LAK on r2SCAN geometries run on amorphous InGaZnO4, H atom (neighbours In at 1.78 Å (which has 5 O), In at 2.31 Å (5 O); nearest O at 2.51 and 2.66 Å) at an O vacancy holding one H (charge +1; as H on metal; the missing O was bonded to 1 In, 1 Ga and 1 Zn; nearest metals In at 1.9 Å, Ga at 2.3 Å, Zn at 2.4 Å, In at 2.8 Å and In at 3.4 Å) (remark: such values missed their lab check, which had only other elements; a learned potential made the glass) finished: quadrupole coupling C_Q of ²H = 0.055 MHz, field-gradient asymmetry η = 0.33